First-principles data

orthorhombic Ca3Ta2O8 [Cmce] by r²SCAN → CBM effective mass 0.54 mₑ
La8Ir5Ag [I-4] by r²SCAN → shear modulus μ 16.3 GPa, Young modulus 45.0 GPa, Poisson's coefficient ν 0.38, density 9.67 g cm⁻³, bulk modulus under hydrostatic loading 64.8 GPa, universal anisotropic index 1.7
rhombohedral CsCeIn2Cl6 [R3] by r2SCAN+U → cell volume per atom 37.0 Å³/atom
InAs3 [R-3m] by r²SCAN → shear modulus μ 20.9 GPa, Young modulus 54.9 GPa, Poisson's coefficient ν 0.31, density 6.00 g cm⁻³, bulk modulus under hydrostatic loading 46.3 GPa, universal anisotropic index 1.2